With DFT-HSE06, we obtain for As3Sr2Zn2 [C2/m] a computed least direct gap of 0.72 eV.